Simulation summary

Ti2As (space group P63/mmc) by r2SCAN+rVV10 -> net moment 0.00 μB/atom
chalcopyrite magnesium silicon nitride by diffusion Monte Carlo on cohesion (with LDA's fixed nodes, against r2SCAN+rVV10) -> correction by diffusion Monte Carlo to the cohesive energy -0.13 eV per atom
Ca5CAs2 (space group P21/c) by r2SCAN+rVV10 -> largest atomic moment 0.09 μB, magnetisation 0.00 T, lead of parallel spins over the best other order -4 meV per magnetic atom
Cd₃TeO₅ (space group P2₁) by PET-MAD, harmonic, on a structure that the potential relaxed and DFT didn't -> lowest optical phonon at Γ (negative if imaginary) by a learned potential 17 cm⁻¹, highest phonon at Γ without the LO shift by a learned potential 715 cm⁻¹, lowest phonon among the waves that double the cell (negative if imaginary) by a learned potential -44 cm⁻¹, most imaginary phonon (negative, or 0 if there is none) by a learned potential -44 cm⁻¹, top of the phonon spectrum by a learned potential 724 cm⁻¹